Computed values

When ordered MgSe₀.₂Te₀.₈ (space group I4̄m2) (-3% biaxial strain parallel to (001)) is calculated with r2SCAN meta-GGA, the calculated band gap is 2.8 eV.
We ran r2SCAN meta-GGA on Cu2ZnSnS3Se (space group P1) and found that its calculated band gap is 0.4 eV.
We ran HSE06 hybrid DFT on copper hafnium phosphide (Cu₂HfP₂) (space group P3̄m1) and found that its calculated band gap is 0.0 eV.
We ran r2SCAN meta-GGA on the Zr-Co-Ni-Pd compound Zr₈Co₂NiPd (space group P422) and found that its calculated band gap is 0.0 eV.
When barium gold copper arsenide (Ba₃Au₂Cu₂As₄) (space group P3̄m1) is calculated with HSE06 hybrid DFT, the calculated band gap is 0.0 eV.
When C54-TiSi₂ (uniaxial strain ε = +2.4% along [100]) is calculated with AM05, the calculated band gap is 0.0 eV. Experimentally, unstrained TiSi2 (face-centred orthorhombic, Fddd) has a band gap of 0 eV (a metal, no gap).
When the Ca-Au-In-Ga compound CaAuInGa (space group C2/m) (under 3 GPa pressure) is calculated with HSE06 hybrid DFT, the calculated band gap is 0.0 eV.
We ran DD-r2SCANH on bismuth gallium oxide (BiGaO₃) (space group Pcca) (uniaxial strain ε = -2.4% along [001]) and found that its calculated band gap is 3.8 eV.
We ran DFT (PBEsol) on palladium nickel fluoride (PdNiF₆) (space group R3̄) (+0.75% [0001]/[112̄0] shear strain) and found that its calculated band gap is 0.7 eV.
We ran HSE06 hybrid DFT on Sr₂OTe (space group P4/nmm) (cell parameters taken from Ba₂OTe) and found that its calculated band gap is 2.9 eV.
We ran r2SCAN meta-GGA on Ca₄BiTe₂Br (space group I4/mmm) (under 1.5 GPa pressure) and found that its calculated band gap is 1.3 eV.
When copper nickel silicide (CuNi₂Si) (space group I4/mcm) (cell parameters taken from PtNi₂Si) is calculated with r2SCAN-L, the calculated band gap is 0.0 eV.
When vacancy-ordered double perovskite Cs₂HfI₆ is calculated with DFT-LDA, the calculated band gap is 2.1 eV.
We ran HSE06 hybrid DFT on La₂S₂Te (space group Immm) and found that its calculated band gap is 2.8 eV.
We ran SCAN on Ga2SbSe4 (space group I4/m) and found that its calculated band gap is 0.0 eV.
When Mn2FeAl (space group P4/mmm) is calculated with HISS (remark: doubtful: it relaxed to a cell whose proportions differ from the given one's by over 8%), the calculated band gap is 0.0 eV.
We ran vdW-DF2 on cesium yttrium selenide (CsYSe₂) (space group P3̄m1) and found that its calculated band gap is 1.9 eV.
When RbAgI₂O₆ (space group Pm) is calculated with HSE06 hybrid DFT, the calculated band gap is 4.1 eV.
When yttrium indium sulfide (YInS₂) (space group R3̄m) is calculated with WC, the calculated band gap is 0.9 eV.
When GeSi₁₁ (space group P3m1) is calculated with optB88-vdW, the calculated band gap is 0.5 eV.
When NaLiTe (space group F-43m) is calculated with WC, the calculated band gap is 2.4 eV.
We ran r2SCAN meta-GGA on Ga₂AlP₂As (space group I4̄m2) (-2.25% biaxial strain in (001), no Poisson relaxation) and found that its calculated band gap is 1.6 eV.
We ran r2SCAN-L on the Mg-Au-Ag compound Mg₂AuAg (space group Fm3̄m) and found that its calculated band gap is 0.0 eV.
When cubic ZrO2 (space group Fm-3m) is calculated with DD-RSH-CAM, the calculated band gap is 6.0 eV. In the lab, it shows a band gap of 5.8 eV (cubic fluorite, indirect).